compound; space group; system; method; remark; result
[B(C₂H₄NO₂)(OH)₂](aq) + C₂H₅NO₂ ⇌ [B(C₂H₄NO₂)(C₂H₅NO₂)(OH)₂](aq); -; ligand, in any protonation state: glycinate; r2SCAN-D4/SMD//B3LYP-D4 with 12 explicit outer waters; not checked against measurements, and ωB97M-V/SMD's mean absolute error on binding constants is 2.5 log units; log10 of the equilibrium constant at 25 °C -2.1
pristine Cu(100); -; "surface Cu atom (bonded to 8 Cu, and to C and Co of the adsorbate; level with the adsorbate-free surface's top heavy atom) beside the adsorbed product of the step CoCp(CO)2 → Co(C5H5)(CO)* + CO*, surface concentration Γ = 0.99 nm⁻²"; PBEsol ΔSCF on r2SCAN+rVV10 geometries; "its lab check passed, but had no case like this; the product may have lower forms"; "core-level Cu 2p3/2 binding energy (from the Fermi level, calibrated to one measured line) 932.91 eV; core-level Cu 2p3/2 binding-energy shift (relative to the substrate's own line) 0.10 eV"
Co diffusion along the Ru(0001)/Ti-terminated TiN(111) coincidence interface; -; periodic interface cell with 16:13 surface cells, 13.9° between the lattices, TiN strain 0.3% × 0.3%; DFT-PBEsol; "the same calculation in r2SCAN missed its lab check; an idealized interface"; segregation energy from its most stable site in bulk Ru (negative if bound) -0.42 eV
Si-site Sb near the boundary between SiO₂ and polar-face 4H-SiC; -; 1.3 Å into the 4H-SiC from interface 2, the C face, (000-1), of 4H-SiC against SiO2, at a site bonded to 4 C, Fermi level at the VBM of 4H-SiC, against rhombohedral Sb and Si; DFT-HSE06; "one site in one model; not checked against measurements"; "formation energy (charge +1) 1.97 eV; formation energy (charge 0) 5.70 eV"
shorted FeCAP made of (001)-oriented Pca21 ZrO₂ and W(110) electrodes; -; 8 cation planes thick, bcc W strained to fit the film, abrupt single-domain model, polarization counted from cubic fluorite, with 1/2 O added and 1/2 H added for each outermost cation at its top interface, at the top electrode; r2SCAN+rVV10; "this method missed its lab check; includes any change in the interface's bonding"; "change in the electron barrier on polarization switching (pointing away from the electrode minus toward it) 0.12 eV; effective screening length 0.009 Å"
4H-silicon carbide; P6₃mc; B–Mg defect pair (B(C)–Mg(Si)), 4H polytype, charge 0, spin 1/2, on the hexagonal site of Si and the quasi-cubic site of C, about C1 symmetry, nucleus: C with 3 Si at 1.83 to 1.85 Å and 1 Mg at 2.07 Å, 3.43 Å from the atom with the most spin; DFT-HSE06; this charge is never the stable one; "isotropic ¹³C hyperfine coupling a 12.6 MHz; axial ¹³C hyperfine coupling b (A∥ = a + 2b) 10.9 MHz; net spin on the atom (in its Voronoi cell) 0.107 electrons; net s spin on the atom (in its PAW sphere) 0.004 electrons; net p spin on the atom (in its PAW sphere) 0.061 electrons"
amorphous Ga2O3; -; "O atom (bonded to 3 Ga; 3.21 Å from the defect) at an O vacancy (charge +2; the missing O was bonded to 3 Ga; nearest metals Ga at 2.1 Å, Ga at 2.2 Å, Ga at 3.0 Å, Ga at 3.1 Å and Ga at 3.3 Å)"; DFT-r2SCAN; "not checked against measurements; a learned potential made the glass; without the cell's charged background, about 0.2 eV higher per unit of positive charge; with the core hole its sign may differ"; "initial-state O 1s binding-energy shift (relative to its element's mean in the defect-free film) 0.76 eV; initial-state O 1s binding-energy shift (relative to the same atom without the defect) 0.36 eV"
reaction TaH3(cyclo[CCHCHCHCH])(Cp)* → TaH3(Cp)* + cyclo[CCHCHCHCH]* on N-terminated ε-TaN(10-11); -; -; RPBE//rev-vdW-DF2; "this method puts whole depositions too far uphill; an adsorbate's ring lies on the surface, and has nearly left its metal"; reaction energy (each species adsorbed separately) -0.74 eV
amorphous Ga-Zn oxide (Ga:Zn = 5:1); -; "Ga atom (bonded to 5 O; to 4 O without the defect; 3.32 Å from the defect) at interstitial H (charge -1; as a hydroxyl; nearest metals Ga at 2.2 Å, Zn at 2.5 Å, Ga at 2.5 Å, Ga at 2.7 Å and Ga at 3.1 Å)"; DFT-r2SCAN; "such values missed their lab check; a learned potential made the glass; metals trap two of the electrons; includes a lasting rearrangement of the glass"; "quadrupole coupling C_Q of ⁷¹Ga 9.8 MHz; field-gradient asymmetry η 0.44"
bare (101) surface of anatase TiO₂; -; "surface Ti atom (bonded to 5 O, and to F of the adsorbate; 0.7 Å below the adsorbate-free surface's top heavy atom; one of 2 alike) beside intact adsorbed MoF6, surface concentration Γ = 0.86 nm⁻²"; PBEsol ΔSCF on r2SCAN+rVV10 geometries; "its lab check passed, but had no case like this; its calibration, in a metal, may not carry over; at best metastable, as a reacted form is lower; less sure for a transition metal in a compound"; core-level Ti 2p3/2 binding energy (from the vacuum level of the adsorbate-free surface, calibrated to one measured line) 462.99 eV
reaction Al(CH₃)₃* → Al(CH₃)₂* + CH₃* on Al-terminated RuAl(100) precovered with 11.2 CO per nm²; -; A = 1.07 nm²; RPBE//rev-vdW-DF2; "this method puts whole depositions too far uphill; it may split as it lands; the layer rearranges into a higher form than its reference, and a lower one may exist; an adsorbed state may be short-lived"; reaction energy (each species adsorbed separately) 4.36 eV
cubic tantalum carbide (TaC); Fm3̄m; Cd atom occupying a Ta lattice site; optB86b-vdW on r2SCAN geometries; not checked against measurements; solution energy (against bulk Cd and bulk Ta) 5.31 eV